First-principles data

[AM05] beta1-Cu3Al: volume per atom = 12.0 Å³ per atom